{"compound": "monoclinic technetium dibromide", "space_group": "C2/m", "method": "r2SCAN+rVV10", "energy above the hull (EAH) [meV/atom]": 24, "cohesive energy (E_coh) [eV per atom]": 3.65, "ρ_calc [g/cm^3]": 5.30}
{"compound": "Ba2GdFeO6", "space_group": "Fm-3m", "method": "r2SCAN+U", "energy above the hull (EAH) [meV/atom]": 14, "ρ_calc [g/cm^3]": 6.90}